First-principles data

Formula	Case	Method	Remark	Result
AlP (F-43m) with Sn replacing 3.12% of the Al atoms (7.6×10²⁰ cm⁻³)	regularly spaced neutral dopants, constrained to the pristine r2SCAN cell, no SO coupling	TASK on r²SCAN geometries	not checked against measurements	ratio of doped to pristine band group velocity at the Fermi level, with supercell folding corrected for 0.88; Bloch character of the unfolded band at the Fermi energy 82 %; Sn band character at E$_{F}$ 12 %; host band weight on the substitution site before doping (at the Fermi surface) 1.5 %
4H-SiC (P63mc) with Tl on 2.78% of the C sites (1.3×10²¹ cm⁻³)	periodic array of neutral dopants, site beside 4 Si (hexagonal), at the undoped r2SCAN lattice, site symmetry 3m, no spin-orbit coupling	TASK on r²SCAN geometries	not checked against measurements; another form is close in energy, and other methods may prefer it	unfolded valence-band group velocity relative to the undoped host at the one-hole-per-dopant Fermi level 0.91; unfolded VB spectral weight retention at the one-hole-per-dopant level 77 %; Tl orbital weight in the valence band at E$_{F}$ for one hole per dopant 0.4 %; share of the band on the replaced atom before doping, valence band, at the level that one hole per dopant would reach 2.1 %
Te-doped AlP (F-43m, 6.25% of P sites substituted, 1.5×10²¹ cm⁻³)	regularly spaced neutral dopants, constrained to the pristine r2SCAN cell, no SO coupling	LAK on r²SCAN geometries	not checked against measurements	ratio of doped to pristine band group velocity at the Fermi level, with supercell folding corrected for 1.05; Bloch character of the unfolded band at the Fermi energy 89 %; Te band character at E$_{F}$ 4.9 %; host band weight on the substitution site before doping (at the Fermi surface) 2.6 %
In2O3 (Ia-3) with Ti on 1.56% of the In sites (4.8×10²⁰ cm⁻³)	periodic array of neutral dopants, site beside 6 O, at the undoped r2SCAN lattice, site symmetry 2, no spin-orbit coupling	TASK on r²SCAN geometries	not checked against measurements; another form is close in energy, and other methods may prefer it	ratio of doped to pristine band group velocity at the Fermi level, with supercell folding corrected for 0.96; Bloch character of the unfolded band at the Fermi energy 95 %; Ti band character at E$_{F}$ 2.3 %; host band weight on the substitution site before doping (at the Fermi surface) 0.9 %
P-4m2 GaAlAs$_{2}$ with 6.8×10²⁰ Cd atoms/cm³ occupying 6.25% of the Ga positions	ordered alloy, periodic dopants in charge state q = 0, undoped lattice parameters from r2SCAN, w/o SOC	HSE06 on r²SCAN geometries	not checked against measurements	ratio of doped to pristine band group velocity at the Fermi level, with supercell folding corrected for 0.95; Bloch character of the unfolded band at the Fermi energy 87 %; Cd band character at E$_{F}$ 3.7 %; host band weight on the substitution site before doping (at the Fermi surface) 0.9 %
BAs (F-43m) with Sn replacing 1.56% of the B atoms (5.7×10²⁰ cm⁻³)	regularly spaced neutral dopants, constrained to the pristine r2SCAN cell, no SO coupling	TASK on r²SCAN geometries	not checked against measurements	ratio of doped to pristine band group velocity at the Fermi level, with supercell folding corrected for 0.99; Bloch character of the unfolded band at the Fermi energy 73 %; Sn band character at E$_{F}$ 5.7 %; host band weight on the substitution site before doping (at the Fermi surface) 0.7 %
wurtzite CdS (P6₃mc) with an I-for-S substitution of 6.25%, 1.2×10²¹ per cm³	ordered neutral dopants, r2SCAN+rVV10 lattice parameters of the pristine host, spin-orbit coupling neglected	TASK on r²SCAN geometries	not checked against measurements	ratio of doped to pristine band group velocity at the Fermi level, with supercell folding corrected for 1; Bloch character of the unfolded band at the Fermi energy 83 %; I band character at E$_{F}$ 1.4 %; host band weight on the substitution site before doping (at the Fermi surface) 3.0 %
Re-doped 2H-MoSe$_{2}$ (P63/mmc) with 4.17% of Mo sites substituted (6.7×10²⁰ cm⁻³)	layered bulk, neutral dopants in a periodic supercell, undoped r2SCAN+rVV10 lattice parameters, without SOC	HSE06 on r²SCAN+rVV10 geometries	not checked against measurements	ratio of doped to pristine band group velocity at the Fermi level, with supercell folding corrected for 1; Bloch character of the unfolded band at the Fermi energy 85 %; Re band character at E$_{F}$ 4.8 %; host band weight on the substitution site before doping (at the Fermi surface) 3.1 %
lutetium-doped R3m InGaZnO$_{4}$ with a dopant concentration of 1.4×10²¹ cm⁻³ (11.1% of the gallium sites)	gallium and zinc occupying different crystal layers, neutral dopant superlattice, r2SCAN cell parameters of the undoped host, SOC excluded	HSE06 on r²SCAN geometries	not checked against measurements	conduction band velocity normalized to the undoped band's at the level one electron per dopant would reach (corrected for the dopant array's band folding) 1; fraction of spectral weight remaining in the unfolded conduction band at the one-electron-per-dopant filling level 97 %; contribution of lutetium orbitals to the conduction band at the hypothetical Fermi surface for one electron per dopant 1.1 %; site-projected conduction-band weight (replaced atom, before doping, at the level reached with one electron per dopant) 1.8 %
Ge-doped BAs (F-43m, 6.25% of As sites substituted, 2.3×10²¹ cm⁻³)	regularly spaced neutral dopants, constrained to the pristine r2SCAN cell, no SO coupling	TASK on r²SCAN geometries	not checked against measurements	ratio of doped to pristine band group velocity at the Fermi level, with supercell folding corrected for 0.99; Bloch character of the unfolded band at the Fermi energy 86 %; Ge band character at E$_{F}$ 9.2 %; host band weight on the substitution site before doping (at the Fermi surface) 3.6 %
2H-MoS2 (P63/mmc) with V on 3.12% of the Mo sites (5.8×10²⁰ cm⁻³)	bulk layered crystal, periodic array of neutral dopants, at the undoped r2SCAN+rVV10 lattice, no spin-orbit coupling	r²SCAN on r²SCAN+rVV10 geometries	not checked against measurements	ratio of doped to pristine band group velocity at the Fermi level, with supercell folding corrected for 0.98; Bloch character of the unfolded band at the Fermi energy 84 %; V band character at E$_{F}$ 8.4 %; host band weight on the substitution site before doping (at the Fermi surface) 2.1 %
rutile GeO2 (P42/mnm) with Ta on 4.17% of the Ge sites (1.5×10²¹ cm⁻³)	periodic array of neutral dopants, at the undoped r2SCAN lattice, no spin-orbit coupling	r2SCAN meta-GGA	not checked against measurements; dopant states pin the Fermi level, so the carrier count is an estimate	band velocity relative to the undoped band's (corrected for the array's band folding, conduction band, at the level that 0.5 electrons per dopant would reach) 0.96; spectral weight kept by the unfolded band (conduction band, at the level that 0.5 electrons per dopant would reach) 95 %; share of the band on Ta (conduction band, at the level that 0.5 electrons per dopant would reach) 0.4 %; share of the band on the replaced atom before doping (conduction band, at the level that 0.5 electrons per dopant would reach) 2.4 %
InAs (F-43m) with Sn replacing 1.56% of the As atoms (2.8×10²⁰ cm⁻³)	ordered neutral dopants, r2SCAN+rVV10 lattice parameters of the pristine host, spin-orbit coupling neglected	r2SCAN meta-GGA	not checked against measurements; its carriers are neither clearly free nor bound	unfolded valence-band group velocity relative to the undoped host at the one-hole-per-dopant Fermi level 0.85; unfolded VB spectral weight retention at the one-hole-per-dopant level 60 %; Sn orbital weight in the valence band at E$_{F}$ for one hole per dopant 14 %; share of the band on the replaced atom before doping, valence band, at the level that one hole per dopant would reach 1.2 %
lanthanum-doped R3m InGaZnO$_{4}$ with a dopant concentration of 1.4×10²¹ cm⁻³ (11.1% of the zinc sites)	gallium and zinc occupying different crystal layers, neutral dopant superlattice, r2SCAN cell parameters of the undoped host, SOC excluded	r2SCAN meta-GGA	not checked against measurements	ratio of doped to pristine band group velocity at the Fermi level, with supercell folding corrected for 0.99; Bloch character of the unfolded band at the Fermi energy 94 %; La band character at E$_{F}$ 1.1 %; host band weight on the substitution site before doping (at the Fermi surface) 0.8 %
GaSb (F-43m) with Al replacing 3.12% of the Ga atoms (5.5×10²⁰ cm⁻³)	ordered neutral dopants, r2SCAN+rVV10 lattice parameters of the pristine host, spin-orbit coupling neglected	LAK on r²SCAN geometries	not checked against measurements	conduction band velocity normalized to the undoped band's at the level one electron per dopant would reach (corrected for the dopant array's band folding) 0.99; fraction of spectral weight remaining in the unfolded conduction band at the one-electron-per-dopant filling level 99 %; contribution of aluminum orbitals to the conduction band at the hypothetical Fermi surface for one electron per dopant 0.6 %; site-projected conduction-band weight (replaced atom, before doping, at the level reached with one electron per dopant) 1.5 %
As-doped GaN (P63mc, 6.25% of N sites substituted, 2.7×10²¹ cm⁻³)	regularly spaced neutral dopants, constrained to the pristine r2SCAN cell, no SO coupling	LAK on r²SCAN geometries	not checked against measurements	conduction band velocity normalized to the undoped band's at the level one electron per dopant would reach (corrected for the dopant array's band folding) 0.99; fraction of spectral weight remaining in the unfolded conduction band at the one-electron-per-dopant filling level 73 %; contribution of arsenic orbitals to the conduction band at the hypothetical Fermi surface for one electron per dopant 0.6 %; site-projected conduction-band weight (replaced atom, before doping, at the level reached with one electron per dopant) 4.0 %
V-doped SiGe (F-43m, 6.25% of Ge sites substituted, 1.5×10²¹ cm⁻³)	ordered alloy, periodic dopants in charge state q = 0, undoped lattice parameters from r2SCAN, w/o SOC	HSE06 on r²SCAN geometries	not checked against measurements; its carriers are neither clearly free nor bound	unfolded valence-band group velocity relative to the undoped host at the one-hole-per-dopant Fermi level 0.76; unfolded VB spectral weight retention at the one-hole-per-dopant level 64 %; V orbital weight in the valence band at E$_{F}$ for one hole per dopant 15 %; share of the band on the replaced atom before doping, valence band, at the level that one hole per dopant would reach 3.7 %
Sb-doped anatase TiO$_{2}$ (I41/amd) with 3.12% of the Ti sites substituted (9.1×10²⁰ cm⁻³)	regularly spaced neutral dopants, constrained to the pristine r2SCAN cell, no SO coupling	r2SCAN meta-GGA	not checked against measurements	ratio of doped to pristine band group velocity at the Fermi level, with supercell folding corrected for 0.96; Bloch character of the unfolded band at the Fermi energy 94 %; Sb band character at E$_{F}$ 0.1 %; host band weight on the substitution site before doping (at the Fermi surface) 3.0 %
P-4m2 InAlP$_{2}$ with 3.4×10²⁰ Be atoms/cm³ occupying 3.12% of the Al positions	ordered alloy, periodic dopants in charge state q = 0, undoped lattice parameters from r2SCAN, w/o SOC	LAK on r²SCAN geometries	not checked against measurements	ratio of doped to pristine band group velocity at the Fermi level, with supercell folding corrected for 1; Bloch character of the unfolded band at the Fermi energy 93 %; Be band character at E$_{F}$ 0.5 %; host band weight on the substitution site before doping (at the Fermi surface) 0.2 %
γ-InSe (R3m) with Ge on 3.12% of the In sites (5.3×10²⁰ cm⁻³)	bulk layered crystal, periodic array of neutral dopants, site beside 3 Se and 1 In (in its layer's upper half, along z), at the undoped r2SCAN+rVV10 lattice, site symmetry 3m, no spin-orbit coupling	r²SCAN on r²SCAN+rVV10 geometries	not checked against measurements; another form is close in energy, and other methods may prefer it; its carriers are neither clearly free nor bound	conduction band velocity normalized to the undoped band's at the level one electron per dopant would reach (corrected for the dopant array's band folding) 0.94; fraction of spectral weight remaining in the unfolded conduction band at the one-electron-per-dopant filling level 94 %; contribution of germanium orbitals to the conduction band at the hypothetical Fermi surface for one electron per dopant 2.5 %; site-projected conduction-band weight (replaced atom, before doping, at the level reached with one electron per dopant) 1.3 %
heavily arsenic-doped β-Ga$_{2}$O$_{3}$ (C2/m) with dopants occupying 4.17% of the gallium sites (1.6×10²¹ atoms/cm³)	neutral impurity under periodic boundary conditions, site surrounded by 6 O, site-symmetry group m (C$_{s}$), cell held at the undoped r2SCAN lattice, without spin-orbit coupling	TASK on r²SCAN geometries	not checked against measurements; another form is close in energy, and other methods may prefer it	conduction band velocity normalized to the undoped band's at the level one electron per dopant would reach (corrected for the dopant array's band folding) 0.95; fraction of spectral weight remaining in the unfolded conduction band at the one-electron-per-dopant filling level 89 %; contribution of arsenic orbitals to the conduction band at the hypothetical Fermi surface for one electron per dopant 1.8 %; site-projected conduction-band weight (replaced atom, before doping, at the level reached with one electron per dopant) 2.1 %
Zn$_{2}$SnO$_{4}$ (P$_{4122}$) doped with Si on 3.12% of the Zn sites (7.7×10²⁰ cm⁻³)	ordered array of neutral impurities, 4 nearest-neighbor O, pure host's r2SCAN lattice, local symmetry 2, spin-orbit coupling neglected	LAK on r²SCAN geometries	not checked against measurements; another form is close in energy, and other methods may prefer it	ratio of doped to pristine band group velocity at the Fermi level, with supercell folding corrected for 0.99; Bloch character of the unfolded band at the Fermi energy 95 %; Si band character at E$_{F}$ 0.6 %; host band weight on the substitution site before doping (at the Fermi surface) 1.0 %
As_Se-substituted γ-InSe (R3m) at an As fraction of 6.25% on the Se site, 1.1×10²¹ cm⁻³	bulk layered host, neutral dopants in periodic supercell geometry at the site neighboring 3 In (bottom half of the layer in z), lattice held at undoped r2SCAN+rVV10 values, site sym. 3m, w/o SOC	r²SCAN on r²SCAN+rVV10 geometries	not checked against measurements; another form is close in energy, and other methods may prefer it; the mass is rough, as the band is strongly mixed	ratio of doped to pristine band group velocity at the Fermi level, with supercell folding corrected for 0.95
Si-doped 2H-MoS$_{2}$ (P63/mmc) with 2.08% of S sites substituted (7.7×10²⁰ cm⁻³)	layered bulk, neutral dopants in a periodic supercell, undoped r2SCAN+rVV10 lattice parameters, without SOC	HSE06 on r²SCAN+rVV10 geometries	not checked against measurements	unfolded valence-band group velocity relative to the undoped host at the one-hole-per-dopant Fermi level 0.77; unfolded VB spectral weight retention at the one-hole-per-dopant level 71 %; Si orbital weight in the valence band at E$_{F}$ for one hole per dopant 2.9 %; share of the band on the replaced atom before doping, valence band, at the level that one hole per dopant would reach 0.7 %